Computed values

Calculations on SrCd2Sb2 [P-3m1] (on the lattice of SrMg2Sb2) with HSE03 (remark: doubtful: the step to a band edge, which was taken from another method's bands, may not hold here) yield a calculated smallest direct gap of 0.478 eV.
With GGA-PBEsol, we obtain for LuScTa2O8 [P2, #3] a calculated smallest direct gap of 3.981 eV.